Simulation summary

Formula, Symmetry, Case, Functional, Remark, Result
HfZrO4, Pc, "Ta on Hf's site next to interstitial H, net spin 1 μB at charge -1 and 0 μB at charge -2, in a metastable form at charge -1", DFT-r2SCAN, -, mass-weighted displacement ΔQ between the charge states (-1/-2) 4.28 amu^½ Å; largest displacement of an atom between the charge states (-1/-2) 0.34 Å
amorphous GaZnO_x (Ga/Zn = 1/5), -, "O atom (neighbours Zn at 1.84 Å (which has 4 O), Zn at 1.92 Å (4 O), Zn at 1.92 Å (4 O)), defect-free, quenched sample 4, 1 eV broadening, energy scale calibrated to ZnO's measured peak", r²SCAN with half a core hole, such values missed their lab check; a learned potential made the glass, peak energy of the O K-edge absorption (5th of 5 peaks) 546.7 eV